InGaZnO4 in a low-density amorphous state at 5.24 g/cm³, Zn atom (bonded to 3 O; to 4 O without the defect; 2.56 Å from the defect) at an O vacancy (charge 0; the missing O was bonded to 2 Ga and 1 Zn; nearest metals Ga at 1.6 Å, Ga at 1.7 Å, Zn at 2.6 Å, Ga at 3.3 Å and Zn at 3.5 Å) by LAK on r²SCAN geometries (remark: such values missed their lab check; a learned potential made the glass) → ⁶⁷Zn quadrupolar coupling constant C_Q 45.2 MHz